First-principles data

Task: estimate the r2SCAN result for Co substituting for Ni (next to 6 Fe and 6 Ni) in Fe2Ni7 (P-31m) (1 in 21).
Answer: density of states N(E) averaged over approximately E_F ± 0.4 eV 0.884 states/eV per atom, spin polarisation in the vicinity of the Fermi level -67.16 %, cell spin magnetic moment 33.02 Bohr magnetons and maximum local spin moment 2.989 Bohr magnetons

Q: What does r2SCAN give for arsenic on the germanium site (As(Ge)) (site 4 of 6) in SnGe3Si (Cm) (sublattice concentration 1/18)?
A: The ΔE_sub is 0.62 eV.

Q: What does SevenNet-0 (machine-learned potential) give for Ti4Au4Al3In (Imm2)?
A: The V/N is 17.0 Å3/atom.

Q: What does HSE06 give for Hf3Ge3N8 (C2)?
A: The theoretical largest energy gap near the Fermi level is 2.982 eV and the theoretical energy gap between occupied and unoccupied states is 2.982 eV.

Q: What does HSE06 give for a neutral hydrogen interstitial defect (H(i)) in intermetallic YIr3 (C2/m) (yttrium-rich, 36 atoms/cell) (remark: doubtful: it includes the strain energy of another functional's geometry)?
A: The energy of formation is 0.34 eV.

Q: What does r2SCAN give for the (001) surface of yttrium lead telluride Y2PbTe4 (C2/m) (d_slab = 20.4 Å)?
A: The theoretical band gap is 0.68 eV.

Task: estimate the r2SCAN+D3(BJ) result for a two-dimensional crystal of Sc4C2F3 (P-3m1) (2-layer-thick film).
Answer: density of states N(E) averaged over approximately E_F ± 0.2 eV 0.300 states/eV per atom

Task: estimate the HSE06 result for Cs2CaCl2I2 (I4/mmm).
Answer: effective mass of electrons 0.34 mₑ